Calculated properties

According to r2SCAN meta-GGA, the cesium potassium magnesium hydride CsKMgH4 (space group Cmcm) has a calculated Eg (direct) of 3.66 eV.
According to HSE06 hybrid DFT, the rubidium lithium aluminum bromide Rb2LiAlBr6 (space group P-3m1) has a calculated Eg (direct) of 4.34 eV and a calculated band gap with SOC of 4.31 eV.
According to HSE06 hybrid DFT, AlHI (space group P-1) has a calculated Eg (direct) of 3.27 eV, a calculated band gap with SOC of 2.87 eV and a calculated direct gap Eg,dir with spin-orbit coupling included of 3.23 eV.
According to HSE06 hybrid DFT, the lanthanum magnesium iridium oxide La2MgIrO6 (space group R-3) has a calculated Eg (direct) of 1.39 eV.
According to HSE06 hybrid DFT, C15H13N3O5 (space group P-1) has a calculated Eg (direct) of 2.69 eV and a calculated band gap with SOC of 2.67 eV.
According to HSE06 hybrid DFT, GeRbS3Y (space group P2_1/m) has a calculated Eg (direct) of 1.85 eV and a calculated band gap with SOC of 1.74 eV.
According to HSE06 hybrid DFT, LiScIn4S8 (space group R3m) has a calculated Eg (direct) of 1.85 eV and a calculated band gap with SOC of 1.85 eV.
At the HSE06 hybrid DFT level, the zinc vanadium oxide Zn2VO4 (space group Imma) shows a calculated Eg (direct) of 2.97 eV.
At the HSE06 hybrid DFT level, C15H20N2O (space group Cc) shows a calculated Eg (direct) of 4.36 eV and a calculated band gap with SOC of 4.33 eV.
At the HSE06 hybrid DFT level, the silver gallium selenide AgGa4Se7 (space group Pmn2_1) shows a calculated Eg (direct) of 0.82 eV.
At the HSE06 hybrid DFT level, the cobalt niobium telluride CoNbTe2 (space group P2_1/c) shows a calculated Eg (direct) of 0.33 eV.
According to HSE06 hybrid DFT, the strontium tin iodide SrSn3I8 (space group R-3m) has a calculated Eg (direct) of 2.74 eV, a calculated band gap with SOC of 2.52 eV and a calculated direct gap Eg,dir with spin-orbit coupling included of 2.58 eV.
According to HSE06 hybrid DFT, the gallium uranium iodide GaUI6 (space group C2/m) has a calculated Eg (direct) of 0.11 eV.
At the HSE06 hybrid DFT level, Cu2GdLuO2Te2 (space group P4mm) shows a calculated Eg (direct) of 2.05 eV and a calculated band gap with SOC of 1.80 eV.
According to HSE06 hybrid DFT, F5Se2V (space group P-1) has a calculated Eg (direct) of 1.00 eV.
At the r2SCAN meta-GGA level, CaCeO2Te (space group I4mm) shows a calculated Eg (direct) of 0.60 eV and a calculated band gap with SOC of 0.30 eV.
According to HSE06 hybrid DFT, Tl2UCl4F2 (space group C2/m) has a calculated Eg (direct) of 3.64 eV.
At the HSE06 hybrid DFT level, AgTeO4 (space group Cccm) shows a calculated Eg (direct) of 1.75 eV and a calculated band gap with SOC of 1.74 eV.
At the HSE06 hybrid DFT level, Ca4NSbTe (space group Cmcm) shows a calculated Eg (direct) of 1.75 eV, a calculated band gap with SOC of 1.22 eV and a calculated direct gap Eg,dir with spin-orbit coupling included of 1.63 eV.
According to HSE06 hybrid DFT, the barium neodymium manganese oxide Ba5Nd8Mn4O21 (space group I4/m) (remark: 4f levels left out) has a calculated Eg (direct) of 3.08 eV.
According to r2SCAN meta-GGA, LiSr2IO6 (space group Fm-3m) has a calculated Eg (direct) of 3.35 eV and a calculated band gap with SOC of 3.35 eV.
According to HSE06 hybrid DFT, the rubidium gallium sulfide Rb3GaS3 (space group C2/m) has a calculated Eg (direct) of 3.73 eV and a calculated band gap with SOC of 3.70 eV.
At the HSE06 hybrid DFT level, the calcium ruthenium fluoride CaRuF5 (space group C2/c) shows a calculated Eg (direct) of 2.69 eV.
At the HSE06 hybrid DFT level, Cl10Cs3Np2O (space group I4/mmm) shows a calculated Eg (direct) of 1.13 eV.